Calculated properties

According to ωB97M-V//ωB97X-D3(BJ), gaseous GeCl2(NMe2) (name: dichloro(dimethylamido)germanium) has a nitrogen 2p content of the orbital containing the added electron in the relaxed negative ion of 62 %, a hydrogen 1s content of the orbital containing the added electron in the relaxed negative ion of 15 %, a germanium 4p content of the orbital containing the added electron in the relaxed negative ion of 9 %, a chlorine 3p content of the orbital containing the added electron in the relaxed negative ion of 7 % and a r_rms of the extra electron's orbital in the relaxed anion of 1.8 angstrom.
At the rev-vdW-DF2 with HSE06 band edges level, hydrogen at an interstitial site (Hᵢ) in zinc-blende Ge₀.₅Si₀.₅ (space group F4̄3m) (with the pure elements as reservoirs) (remark: not checked against measurements) shows a formation energy with the Fermi level at midgap of 1.24 eV and an equilibrium charge state for a mid-gap Fermi level of -1 e.
At the harmonic transition-state theory on r2SCAN+rVV10//rev-vdW-DF2 level, the Langmuir–Hinshelwood reaction between Al(N(CH₃)₂)2* and RhCl(PF₃)₂* yielding Al(N(CH₃)₂)2Cl* and Rh(PF₃)₂* on the Al/Rh-terminated RhAl(110) slab (remark: the same calculation in rev-vdW-DF2 missed its lab check on barriers; only an estimate, as no saddle converged; further bonds break past the saddle) shows a log10 of the forward rate coefficient in s⁻¹ per surface site at 200 °C, for unit coverages of the reactants of 1.6, a log10 of the forward rate coefficient in s⁻¹ per surface site at 300 °C, for unit coverages of the reactants of 3.6, a log10 of the forward rate coefficient in s⁻¹ per surface site at 400 °C, for unit coverages of the reactants of 5.1 and a log₁₀(k_−1/s⁻¹), reverse step, per site with θ = 1 for each reacting adsorbate, T = 300 °C of -4.7.
At the LDA level, tetragonal (P42/nmc) ZrO2 with Ce on 6.25% of the cation sites (clamped to the polar phase's (001) plane at +2% biaxial strain, in its own lowest orientation, one quasi-random Zr30Ce2O64 cell) (remark: not checked against measurements; the tetragonal cell is distorted, and is tetragonal only on average) shows a shortest lattice parameter of the pseudocubic cell of 5.107 angstrom, a median of the three pseudocubic lattice parameters of 5.144 angstrom and a largest pseudocubic lattice parameter of 5.334 angstrom.
According to HSE06-D3(BJ)//r2SCAN+rVV10, the ligand transfer Cl* + Hacac → acac* + HCl, which hands acac to a top Cu atom (originally bonded to 3 Cl) on (110) facet of CuCl (1.60 nm² cell) (remark: r2SCAN+rVV10 missed its lab check on barriers; a lower path may exist; the whole slab distorted, so it may not be the real surface) has an E(TS) − E(adsorbed state) of 2.16 eV, a saddle-point energy relative to the separated reactants of 1.21 eV and an ETS − E_products(ads) of -0.04 eV.
According to RPBE//rev-vdW-DF2, the reaction SiN(CH3)2* + H* → HN(CH3)2* + Si* on Mo/Si-terminated tetragonal MoSi2(110) has an E_act vs. separately adsorbed reactants of 1.30 eV.
According to B3LYP-D4/C-PCM, the aqueous-phase F⁻ attack that cleaves the Si–N bond of the SiN_x model cluster Si(NHSiH₃)₂(NH₂)-NH₂ (3 further explicit waters, etchant at 1 mol/L, associative path) (remark: this method missed its lab check; ωB97M-V's Si-N barriers are far below those from measured etch rates) has a Gibbs free energy increase at 25 °C between the two points that define the ωB97M-V barrier of 68.5 kJ/mol.
At the harmonic transition-state theory on RPBE//rev-vdW-DF2 level, CH₃CH(CH₃)CH₃* → CH₃C(CH₃)CH₃* + H* on Ru(101̄5) (remark: the reactant is unbound in this method, so this means little) shows a log10 of the forward rate coefficient in s⁻¹ at 200 °C of 6.1, a log10 of the forward rate coefficient in s⁻¹ at 300 °C of 7.3 and a log10 of the forward rate coefficient in s⁻¹ at 400 °C of 8.1.